Calculated properties

[PBEsol] WSSe, freestanding sheet: average in-plane Young's modulus of the sheet = 123.3 N/m
[SCAN] molybdenum(IV) telluride, freestanding sheet: average in-plane Young's modulus of the sheet = 82.32 N/m
[r²SCAN] tungsten(IV) sulfide, freestanding sheet: average in-plane Young's modulus of the sheet = 148.2 N/m